DFT results

ScZr2In in #123 | r2SCAN, from the optical spectrum | plasma energy of the free electrons 2.92 eV